Task: estimate the r2SCAN meta-GGA result for MnSrGe in P4/nmm.
Answer: Néel transition temperature 277 K, mean-field critical temperature 731 K, bandwidth of the spin-wave dispersion 84 meV, spin-wave velocity vsw (maximum) 24 km s⁻¹ and velocity of the slowest spin waves 13 km s⁻¹

Task: estimate the r2SCAN+rVV10 shifted to the HSE06 gap result for InCeSr₂S₅ in Cmc2₁.
Answer: computed onset–gap separation (E_onset − E_gap) 0.61 eV, direct absorption onset at α = 10 μm⁻¹ 5.16 eV, coefficient of direct absorption for 589 nm light 0.00 per μm and ideal solar conversion efficiency of a 0.5 micron thick PV cell without phonon-assisted absorption 3.6 %

Q: What does r2SCAN meta-GGA give for Ba3LaO4 in Pmn21?
A: The net spin moment is 0.0 μ_B/atom.

Q: What does r2SCAN+SOC give for PdCo₂ in I4/mmm?
A: The MAE/V is 1.12 MJ/m³, the magnetic anisotropy ΔE is 0.13 meV per magnetic atom, the anisotropy field Ba is 2.2 T, the magnetic hardness parameter κ is 0.91 and the theoretical (BH)_max is 337 kJ/m³.

Q: What does r2SCAN+U give for V₂Ni₂SrO₈ in R3̄ (300 K)?
A: The coherence contribution to lattice thermal conductivity in percent is 21.

Q: What does r2SCAN meta-GGA give for PtCa₅ in Pnma?
A: The electric field gradient Vzz at Pt is -8.78 ×10²¹ V/m² and the Pt-site field-gradient asymmetry parameter is 0.93.

Q: What does r2SCAN+rVV10 and r2SCAN give for InSbSe in Pm?
A: The hole-polaron mass m_pol is 0.88 m_0.

Q: What does r2SCAN+SOC give for CrNiGe in P-62m?
A: The mL(Cr) with spins along the c direction is -0.008 Bohr magnetons, the orbital magnetic moment of chromium with spins along [1 0.11 0] is -0.009 Bohr magnetons and the orbital magnetic moment of nickel with spins along [1 0.11 0] is 0.005 Bohr magnetons.

Task: estimate the r2SCAN+SOC result for NiCoHfMg in F4̄3m.
Answer: MAE/V 0.47 MJ/m³ and magnetic anisotropy ΔE 0.17 meV per magnetic atom

Q: What does r2SCAN+rVV10 with HSE06 band edges give for Fd-3m Si(111) on R-3m GeSb2Te4(0001) (remark: this method missed its lab check)?
A: The valence band offset of Si with respect to GeSb₂Te₄ is -0.12 eV and the conduction band offset of Si with respect to GeSb₂Te₄ is 0.87 eV.

Q: What does HSE06 hybrid DFT give for the point defect V_Al in ordered AgGa₀.₅Al₀.₅S₂ in I4̄?
A: The E(2+/+) - E_VBM is 0.02 eV, the E_CBM - E(2+/+) is 2.69 eV, the E(+/-) - E_VBM is 1.03 eV and the E_CBM - E(+/-) is 1.68 eV.

Q: What does r2SCAN+rVV10 give for the 189Os Mössbauer spectrum of MnOs2O8 in P-1?
A: The Os Mössbauer quadrupole coupling constant e²qQ is -10.77 mm/s, the electric field gradient Vzz at Os is -15.1 ×10²¹ V/m² and the Os-site field-gradient asymmetry parameter is 0.34.

Q: What does r2SCAN+rVV10 give for a random alloy of Sn0.938Rh0.062S in Pnma (remark: The cell didn't keep the structure that is given, since its layers have bonded to each other (one Rh-S contact between them has closed from 3.23 to 2.38 Å), so its values are those of a distorted form)?
A: The mixing enthalpy is 39.2 meV per atom, the ΔH_mix/[x(1 − x)] is 1.337 eV per shared site, the total spin moment per atom is 0.03 μ_B/atom, the density is 5.22 g/cm3 and the V/V_Vegard − 1 is -0.6 %.

Task: estimate the r2SCAN+SOC result for holes in NbBaO₃ in P6₃/mmc (remark: The undoped crystal's own electrons and holes change the coefficient by 10 μV/K or more up to 10¹⁹ per cm³ at 300 K, up to 10²⁰ at 600 K and up to 10²⁰ at 900 K, and the second set's often at heavier doping and lower temperature too. Those values hang on the gap, and on giving electrons and holes the same relaxation time. r2SCAN usually makes a gap too narrow. HSE06 gives these bands a gap of 0.84 eV).
Answer: thermopower S with 1e+18 carriers/cm³ at 900 K 33 μV/K and thermopower S with 1e+19 carriers/cm³ at 900 K 39 μV/K

Q: What does r2SCAN meta-GGA give for GaCoHf₂ in P2₁/m (remark: The state that began with all its spins parallel has lost its moments, and lies 20 meV per spin above this order in r2SCAN, which is far less than parallel spins do in the model. So its spins don't follow the model, and none of these values can be relied on)?
A: The mean spins by Hirshfeld partitioning (Co) is 0.90 μB.

Task: estimate the r2SCAN+rVV10 with HSE06 band edges result for Cr(100)/BiOI monolayer (remark: this method failed a lab check: a barrier's change between two contacts, against spectra).
Answer: n-SBH -0.789 eV

Task: estimate the r2SCAN meta-GGA result for Rh₃Si in I4/mcm.
Answer: universal elastic anisotropy index 0.06

Q: What does r2SCAN+U give for PbCo(PO4)2 in C2/m?
A: The per-atom electron population of the occupied Pb(6s) states is 0.9, the centroid of the occupied Pb 6s PDOS (E_VBM = 0) is -8.64 eV, the per-atom electron population of the occupied Pb(6p) states is 0.9, the centroid of the occupied Pb 6p PDOS (E_VBM = 0) is -5.81 eV, the per-atom electron population of the occupied Co(3d) states is 7.1 and the centroid of the occupied Co 3d PDOS (E_VBM = 0) is -2.27 eV.

Task: estimate the r2SCAN+rVV10 result for Cs2NbIBr5 in I4mm.
Answer: average Bader volume of Cs 37.4 Å³, average Bader volume of Nb 13.6 Å³, average Bader volume of I 44.3 Å³ and average Bader volume of Br 37.5 Å³

Q: What does r2SCAN+SOC give for VMgBO₄ in Cmcm?
A: The MAE/V is 0.066 MJ/m³ and the magnetic anisotropy ΔE is 0.026 meV per magnetic atom.

Task: estimate the r2SCAN meta-GGA result for AuRhBa₂As₂ in P6̄m2.
Answer: Néel transition temperature 18 K, mean-field critical temperature 116 K and Curie–Weiss θ 113 K

Task: estimate the r2SCAN+SOC result for Ir₂RhNiCo₄ in P4/mmm.
Answer: mL(Ni) with spins along the c direction -0.004 Bohr magnetons, mL(Rh) with spins along the c direction 0.086 Bohr magnetons, orbital moment per Ni atom (M ∥ a) 0.049 Bohr magnetons and orbital moment per Rh atom (M ∥ a) 0.064 Bohr magnetons

Q: What does r2SCAN meta-GGA give for Hf2Co3Ru in R-3m?
A: The universal elastic anisotropy index is 0.93.

Q: What does r2SCAN meta-GGA give for Sn₂ZnAuSr₂ in P6̄m2?
A: The electric field gradient Vzz at Au is 26.6 ×10²¹ V/m² and the Au-site field-gradient asymmetry parameter is 0.00.